At the DFT (r2SCAN) level, Bi$_{2}$SmO$_{4}$Cl in P4/mmm (T = 600 K) shows a grain-interior phonon thermal conductivity parallel to a at 100 nm grain size of 3.6 W/(m K), an intragrain lattice thermal conductivity along b for a grain size of 100 nm of 3.6 W/(m K) and a lattice thermal conductivity along the c axis within a single 100 nm grain of 0.59 W/(m K).
According to DFT (r2SCAN), KNaThF6 in P-3 (at 300 K) has a grain-interior phonon thermal conductivity parallel to a at 100 nm grain size of 1.2 W/(m K), an intragrain lattice thermal conductivity along b for a grain size of 100 nm of 1.2 W/(m K) and a lattice thermal conductivity along the c axis within a single 100 nm grain of 0.73 W/(m K).
At the r2SCAN+rVV10 level, RbTbZnTe$_{3}$ (rubidium terbium zinc telluride) in Cmcm (T = 300 K) shows a grain-interior phonon thermal conductivity parallel to a at 100 nm grain size of 1.5 W/(m K), an intragrain lattice thermal conductivity along b for a grain size of 100 nm of 0.33 W/(m K) and a lattice thermal conductivity along the c axis within a single 100 nm grain of 0.88 W/(m K).
At the DFT (r2SCAN) level, AgInW$_{2}$O$_{8}$ (silver indium tungsten oxide) in P2/c (T = 600 K) shows a grain-interior phonon thermal conductivity parallel to a at 100 nm grain size of 0.97 W/(m K), an intragrain lattice thermal conductivity along b for a grain size of 100 nm of 1.2 W/(m K) and a lattice thermal conductivity along the c axis within a single 100 nm grain of 1.9 W/(m K).
According to r2SCAN+U, La$_{2}$CoHfO$_{6}$ (lanthanum cobalt hafnium oxide) in P2$_{1}$/c (T = 300 K) has a grain-interior phonon thermal conductivity parallel to a at 100 nm grain size of 2.8 W/(m K), an intragrain lattice thermal conductivity along b for a grain size of 100 nm of 2.3 W/(m K) and a lattice thermal conductivity along the c axis within a single 100 nm grain of 2.7 W/(m K).
According to r2SCAN+U, MgAl$_{2}$VO$_{6}$ (magnesium aluminum vanadium oxide) in P1 (T = 300 K) has a grain-interior phonon thermal conductivity parallel to a at 100 nm grain size of 8.8 W/(m K), an intragrain lattice thermal conductivity along b for a grain size of 100 nm of 8.0 W/(m K) and a lattice thermal conductivity along the c axis within a single 100 nm grain of 8.2 W/(m K).
According to DFT (r2SCAN), Mg$_{2}$MnCr$_{3}$S$_{8}$ (magnesium manganese chromium sulfide) in R$\bar{3}$m (T = 300 K) (remark: metallic, and in good metals electrons carry most of the heat; the lattice part leaves out scattering by electrons, so may be too high) has a grain-interior phonon thermal conductivity parallel to a at 100 nm grain size of 5.0 W/(m K), an intragrain lattice thermal conductivity along b for a grain size of 100 nm of 5.0 W/(m K) and a lattice thermal conductivity along the c axis within a single 100 nm grain of 3.7 W/(m K).
At the DFT (r2SCAN) level, Ag2MgF8 in P21/c (at 600 K) shows a grain-interior phonon thermal conductivity parallel to a at 100 nm grain size of 1.4 W/(m K), an intragrain lattice thermal conductivity along b for a grain size of 100 nm of 0.62 W/(m K) and a lattice thermal conductivity along the c axis within a single 100 nm grain of 1.3 W/(m K).
At the r2SCAN+rVV10 level, CaLa2Se4 in P2/m (at 600 K) shows a grain-interior phonon thermal conductivity parallel to a at 100 nm grain size of 1.2 W/(m K), an intragrain lattice thermal conductivity along b for a grain size of 100 nm of 1.6 W/(m K) and a lattice thermal conductivity along the c axis within a single 100 nm grain of 0.92 W/(m K).
At the DFT (r2SCAN) level, CuGa5Se8 in P-42m (at 300 K) shows a grain-interior phonon thermal conductivity parallel to a at 100 nm grain size of 3.9 W/(m K), an intragrain lattice thermal conductivity along b for a grain size of 100 nm of 3.9 W/(m K) and a lattice thermal conductivity along the c axis within a single 100 nm grain of 2.3 W/(m K).
At the r2SCAN+rVV10 level, Rb$_{2}$PtTe$_{2}$ (rubidium platinum telluride) in Immm (T = 300 K) shows a grain-interior phonon thermal conductivity parallel to a at 100 nm grain size of 2.5 W/(m K), an intragrain lattice thermal conductivity along b for a grain size of 100 nm of 0.76 W/(m K) and a lattice thermal conductivity along the c axis within a single 100 nm grain of 0.83 W/(m K).
At the DFT (r2SCAN) level, BaAuO$_{2}$ (barium gold oxide) in C2/m (T = 300 K) shows a grain-interior phonon thermal conductivity parallel to a at 100 nm grain size of 4.1 W/(m K), an intragrain lattice thermal conductivity along b for a grain size of 100 nm of 1.9 W/(m K) and a lattice thermal conductivity along the c axis within a single 100 nm grain of 2.0 W/(m K).
According to r2SCAN+rVV10, BiCuO$_{2}$ (bismuth copper oxide) in P2$_{1}$/m (T = 300 K) has a grain-interior phonon thermal conductivity parallel to a at 100 nm grain size of 3.5 W/(m K), an intragrain lattice thermal conductivity along b for a grain size of 100 nm of 4.7 W/(m K) and a lattice thermal conductivity along the c axis within a single 100 nm grain of 2.6 W/(m K).
According to DFT (r2SCAN), double perovskite InSr$_{2}$SbO$_{6}$ (T = 300 K) has a grain-interior phonon thermal conductivity parallel to a at 100 nm grain size of 2.8 W/(m K), an intragrain lattice thermal conductivity along b for a grain size of 100 nm of 2.9 W/(m K) and a lattice thermal conductivity along the c axis within a single 100 nm grain of 2.9 W/(m K).
At the r2SCAN+U level, ZnMnF$_{6}$ (zinc manganese fluoride) in P$\bar{3}$1c (T = 600 K) shows a grain-interior phonon thermal conductivity parallel to a at 100 nm grain size of 2.0 W/(m K), an intragrain lattice thermal conductivity along b for a grain size of 100 nm of 2.0 W/(m K) and a lattice thermal conductivity along the c axis within a single 100 nm grain of 2.7 W/(m K).